BaMg2O3 (001) surface (space group No. 71) / r²SCAN / surface energy: 0.93 J/m2
palmierite-type Ba3Nb2O8 (space group R-3m) / HSE06 / theoretical Eg: 6.15 eV
KTlS (space group No. 11) / HSE06 / theoretical smallest direct gap: 2.41 eV / theoretical Eg^SOC: 2.10 eV
RuP3 (space group No. 2) / r²SCAN / E_form: -0.61 eV per atom
Ba(ClO3)2 (space group Fdd2) / HSE06 / theoretical Eg: 7.13 eV
MgCuAs (space group No. 129) / r²SCAN / crystal density: 5.52 g/cm³ / energy above the convex hull of competing phases: 18 meV atom⁻¹ / cohesive energy: 3.25 eV per atom
CuV5O12 (space group No. 5) / r2SCANh / electronic band gap (r2SCANh hybrid meta-GGA): 0.74 eV / difference between the direct and fundamental band gaps (r2SCANh): 0.03 eV
Gd2IrHg (102) surface (space group No. 123) / r2SCAN+rVV10 / surface energy: 1.14 J/m2